r2SCAN gives a gallium–sulfur defect pair (Ga_Si–S_O) in alpha-quartz silica (charge +1) a Bader charge of O (one atom 3.3 Å from the defect's centre) of -1.63 e, a Bader charge of O (one atom 3.4 Å from the defect's centre) of -1.62 e, a Bader charge of Si (one atom 3.7 Å from the defect's centre) of 3.25 e, a Bader charge of O (mean over 2 atoms 4.0 Å from the defect's centre) of -1.62 e, a Bader charge of Si (one atom 4.2 Å from the defect's centre) of 3.25 e and a Bader charge of O (one atom 4.2 Å from the defect's centre) of -1.63 e.
r²SCAN on r²SCAN+rVV10 geometries predicts that an O atom (bonded to H and C; donating an H bond to O) of intact adsorbed EtCOOH on half-monolayer (2×1) phase of O in triply coordinated sites on Mo(110) (coverage 0.89 per nm²) has a Bader charge of O (ground state) of -1.21 e, a Bader charge of O (with the core hole, counting its charge) of -0.75 e and an adsorbate's gain of Bader electrons with the core hole (which overstates the charge transfer) of 0.64.
r2SCAN predicts that a carbon–chlorine defect pair (C_O–Cl_O) in monoclinic zirconium dioxide (P21/c, No. 14) (charge -1, on the O site with 4 Zr at 2.15 to 2.27 Å and the O site with 3 Zr at 2.05 to 2.16 Å) has a Bader charge of O (one atom 3.1 Å from the defect's centre, the lower in value of 2 sorts there) of -1.36 e, a Bader charge of O (one atom 3.1 Å from the defect's centre, the higher in value of 2 sorts there) of -1.30 e, a Bader charge of O (one atom 3.2 Å from the defect's centre) of -1.31 e, a Bader charge of O (one atom 3.3 Å from the defect's centre) of -1.35 e, a Bader charge of Zr (one atom 3.4 Å from the defect's centre) of 2.57 e and a Bader charge of O (one atom 3.9 Å from the defect's centre) of -1.34 e.
r²SCAN on r²SCAN+rVV10 geometries predicts that an O atom (bonded to C and Sb; one of 3 alike) of gaseous triethoxoantimony (Sb(OEt)3) (isolated molecule) has a Bader charge of O (ground state) of -1.19 e, a Bader charge of O (with the core hole, counting its charge) of -0.69 e and a range of the initial-state O 1s shifts over the like atoms (highest less lowest) of 0.05 eV.